We ran DFT (r2SCAN) on ZrTiNb₁₄ (space group Cmmm, #65) and found that its lightness in the CIE L*a*b* color space is 78, its CIE a* is 2, its b* value is 0.00 and its C* (CIELAB color) is 2.
When MgRh₅Zn₄ (space group P4/mmm, #123) is calculated with DFT (r2SCAN), the lightness in the CIE L*a*b* color space is 74, the CIE a* is -1, the b* value is -4 and the C* (CIELAB color) is 4.
We ran DFT (r2SCAN) on SrIrPdGe₂ (space group P4/nmm, #129) and found that its lightness in the CIE L*a*b* color space is 81, its CIE a* is 1, its b* value is 15 and its C* (CIELAB color) is 15.
When Mg2NiGa8 (space group P4/mmm) is calculated with DFT (r2SCAN), the lightness in the CIE L*a*b* color space is 91, the CIE a* is 1, the b* value is 1 and the C* (CIELAB color) is 1.
We ran DFT (r2SCAN) on Pd7InGa2 (space group I4/mmm) and found that its lightness in the CIE L*a*b* color space is 82, its CIE a* is -1, its b* value is 6 and its C* (CIELAB color) is 6.
When MgIn (space group C2/m, #12) is calculated with DFT (r2SCAN), the lightness in the CIE L*a*b* color space is 94, the CIE a* is -1, the b* value is -1 and the C* (CIELAB color) is 1.
When LaPt₂CuGa (space group I-4m2, #119) is calculated with DFT (r2SCAN), the lightness in the CIE L*a*b* color space is 76, the CIE a* is 1, the b* value is -1 and the C* (CIELAB color) is 1.
When AgZn (space group Cmmm) is calculated with DFT (r2SCAN), the lightness in the CIE L*a*b* color space is 85, the CIE a* is 5, the b* value is 1 and the C* (CIELAB color) is 5.
We ran DFT (r2SCAN) on Zr₄C₃Sb (space group P6₃/mmc, #194) and found that its lightness in the CIE L*a*b* color space is 74, its CIE a* is 2, its b* value is 6 and its C* (CIELAB color) is 7.
We ran DFT (r2SCAN) on Y₂Mg₃Cu₉ (space group C222, #21) and found that its lightness in the CIE L*a*b* color space is 83, its CIE a* is 6, its b* value is 9 and its C* (CIELAB color) is 11.
We ran DFT (r2SCAN) on Sr₂Pt₄GaGe₃ (space group P-4m2, #115) and found that its lightness in the CIE L*a*b* color space is 82, its CIE a* is -1, its b* value is 12 and its C* (CIELAB color) is 12.
When Co3Zn4 (space group I4/mmm) is calculated with DFT (r2SCAN), the lightness in the CIE L*a*b* color space is 81, the CIE a* is -2, the b* value is 2 and the C* (CIELAB color) is 3.